DFT results

r2SCAN meta-GGA run on ZrGa2-type Al₂Ti(010) surface, 6.1 Å film finished: density of states within about 0.2 eV of the Fermi energy = 0.389 states/eV per atom
r2SCAN meta-GGA run on PdSn₄ intermetallic (space group Ccce), (110) facet, 8.4 Å film finished: density of states within about 0.2 eV of the Fermi energy = 0.417 states/eV per atom
r2SCAN meta-GGA run on titanium diantimonide (TiSb₂) (space group I4/mcm) finished: density of states within about 0.2 eV of the Fermi energy = 0.274 states/eV per atom
DFT (PBE) run on hcp copper finished: density of states within about 0.2 eV of the Fermi energy = 0.325 states/eV per atom, mean Fermi speed = 9.610 10⁵ m/s
DFT (PBE) run on C54 titanium disilicide(001) surface, 6.4 Å film finished: density of states within about 0.2 eV of the Fermi energy = 0.924 states/eV per atom
DFT (PBEsol) run on δ-tungsten mononitride(112̄0) surface (space group P6̄m2), 5.7 Å film (remark: doubtful) finished: density of states within about 0.2 eV of the Fermi energy = 0.334 states/eV per atom
LDA (VWN) run on cubic zirconium nitride(110) surface, 9.7 Å film finished: density of states within about 0.2 eV of the Fermi energy = 0.371 states/eV per atom
WC run on ordered W₀.₅Mo₀.₅Si₂(110) surface (space group Cmme), 5.9 Å film finished: density of states within about 0.2 eV of the Fermi energy = 0.446 states/eV per atom